Simulation summary

r²SCAN+rVV10 run on Rb3ScBr6 (Fm-3m) finished: magnetization M = 0.00 μB per atom
HSE06+D3 run on BeIF (Cmc2_1) finished: magnetization M = 0.00 μB per atom
GGA-PBE run on Ho3Pt2Al3Si (P-62m) (remark: 4f moments left out) finished: magnetization M = 0.00 μB per atom
r²SCAN run on Pd2PtCu (P4/mmm) finished: magnetization M = 0.00 μB per atom
r²SCAN+U run on CdFeF4 (I4_1/amd) finished: magnetization M = 0.00 μB per atom
GGA-PBEsol run on TiW2O6 (P4_2/mnm) finished: magnetization M = 0.00 μB per atom
HSEsol run on CuScS2 (P3m1) finished: magnetization M = 0.00 μB per atom
r²SCAN+rVV10 run on GaSiS (R-3m) finished: magnetization M = 0.00 μB per atom